Computed values

Within r²SCAN+rVV10, InIr3S6 (space group I4_1/amd) (temperature: 300) is found to have a largest eigenvalue of κ_lat (r2SCAN, phonon BTE, T = 300 K) of 20.48 W/(m·K), an isotope-pure κph at T = 300 K, averaged over directions (BTE, r2SCAN) of 18.75 W/(m·K), a four-phonon (4ph) share of scattering among the phonons responsible for heat transport at 300 K from the Peierls–Boltzmann equation in r2SCAN of 3.0 %, a MFP below which phonons contribute 50% of κ_lat at 300 K (r²SCAN, BTE) of 196.5 nm, a lattice thermal conductivity along the a axis at 300 K from the Boltzmann transport equation with r2SCAN of 20.48 W/(m·K) and a lattice thermal conductivity along the b axis at 300 K (BTE, r2SCAN) of 20.48 W/(m·K).

Within r2SCAN, MnFeCoSi (space group F-43m) is found to have a V/N of 10.8 A^3/atom.

Within HSE06, K4Hf2(O2)F10 (space group C2/m) is found to have a theoretical Eg^dir of 6.24 eV.

Tl12Ti5O16 (space group I23) was studied in r2SCAN, where its net magnetization equals 0.00 μB per atom.

Within r2SCAN, Mg4NbRh5 (space group P4/m) is found to have an intermediate-to-maximum principal plasma frequency ratio of 0.95, a solar absorptance of a flat surface of 41 %, a daylight transmittance at a film thickness of 10 nm of 22 %, a −ε1/ε2 at 633 nm of 0.00, a spectral reflectance at 633 nm of 53 % and a variation of reflectance R with polarisation at 633 nm of 6 points.

Pd5Al3 (space group Pbam) was studied in r2SCAN, where its V/N equals 14.3 A^3/atom.

Within Boltzmann equation in PET-OMat, on a structure that the potential relaxed and DFT didn't, iron vanadate-I (temperature: 300) is found to have an average phonon linewidth-to-frequency ratio at 300 K from the Boltzmann transport equation with a machine-learned interatomic potential of 2.19 %, a relative coherence contribution to the lattice thermal conductivity at 300 K (BTE, machine-learned potential) of 13.37 %, a τ_4ph⁻¹/τ_tot⁻¹ for heat-carrying phonons at T = 300 K (machine-learned potential, Boltzmann equation) of 9.6 % and a cutoff MFP giving half of the total lattice thermal conductivity at 300 K by the BTE with a machine-learned force field of 34.5 nm.

Within r2SCAN, Co3Ni (space group Pm-3m) is found to have a bulk modulus K of 214 GPa.